Compound & System & Method & d(O–C) of the new bond in the product [Å] \\
\hline
OH-terminated α-quartz SiO2(0001) (geminal silanols, 9.7 OH/nm²) & etch step (*O)SiF3 + CHF3(g) → *OCHF2 + SiF4(g) (CHF3 breaking the last Si-O back bond; once the site has reacted with 1 HF), supercell cross-section 1.44 nm² & r²SCAN+rVV10 & 1.33 \\